First-principles data

Task: estimate the GGA-PBEsol result for SrCaAg2 [P4/mmm].
Answer: C33 60.36 GPa, C44 18.61 GPa, Drude ħω_p (rms average over x, y and z) 5.552 eV, Drude ħω_p (ab-plane component) 5.505 eV, free-carrier plasma energy in the c direction 5.644 eV and product of resistivity and electron mean free path, averaged over directions 11.05 10⁻¹⁶ Ω m²

Q: What does GGA-PBEsol give for TiAlSe [P4/nmm, tetragonal]?
A: The C33 is 172.8 GPa, the C44 is 56.00 GPa and the Poisson's ratio from the Hill-averaged bulk and shear moduli is 0.322.

Task: estimate the B3LYP result for Sr2LaTaO6 [R-3, rhombohedral].
Answer: C33 191.1 GPa, C44 45.87 GPa, Poisson's ratio from the Hill-averaged bulk and shear moduli 0.311, longitudinal acoustic velocity (polycrystalline average) 5.569 km/s, polycrystalline shear wave velocity 2.914 km/s and θD^el 388.3 K

Q: What does GGA-PBEsol give for Rb2PdF6 [P-3m1, trigonal]?
A: The C33 is 30.90 GPa, the C44 is 7.66 GPa, the Poisson's ratio from the Hill-averaged bulk and shear moduli is 0.299, the longitudinal acoustic velocity (polycrystalline average) is 2.900 km/s, the polycrystalline shear wave velocity is 1.554 km/s and the θD^el is 204.1 K.

Q: What does HSE06 give for BaAg3Si [I4mm, tetragonal]?
A: The C33 is 85.65 GPa, the C44 is 21.35 GPa, the Poisson's ratio from the Hill-averaged bulk and shear moduli is 0.314, the longitudinal acoustic velocity (polycrystalline average) is 3.560 km/s, the polycrystalline shear wave velocity is 1.853 km/s and the θD^el is 215.2 K.

Task: estimate the GGA-PBEsol result for Cs5AuO2Te [P4/mmm, tetragonal].
Answer: C33 45.87 GPa, C44 5.53 GPa, Poisson's ratio from the Hill-averaged bulk and shear moduli 0.321, longitudinal acoustic velocity (polycrystalline average) 2.499 km/s, polycrystalline shear wave velocity 1.282 km/s and θD^el 127.8 K

Q: What does GGA-PBEsol give for ScAgSe2 [P-3m1]?
A: The C33 is 121.3 GPa, the C44 is 19.25 GPa, the Poisson's ratio from the Hill-averaged bulk and shear moduli is 0.349, the longitudinal acoustic velocity (polycrystalline average) is 4.203 km/s, the polycrystalline shear wave velocity is 2.024 km/s and the θD^el is 246.3 K.

Q: What does PBE0 give for Ba2MgTe2F2 [P-4m2, tetragonal]?
A: The C33 is 51.88 GPa, the C44 is 25.44 GPa, the Poisson's ratio from the Hill-averaged bulk and shear moduli is 0.278, the longitudinal acoustic velocity (polycrystalline average) is 3.729 km/s, the polycrystalline shear wave velocity is 2.067 km/s and the θD^el is 224.9 K.